Formula	Symmetry	Case	Method	Remark	Result
ZrO2	Pca21, No. 29	substitutional In on the Zr site, 1 in 8	WC	doubtful: it includes the strain energy of another functional's geometry	substitution energy E_sub 8.01 eV
GaAl5	P-3m1	neutral Ga vacancy, 24-atom cell, Ga-rich	r2SCAN meta-GGA	-	defect formation energy 0.04 eV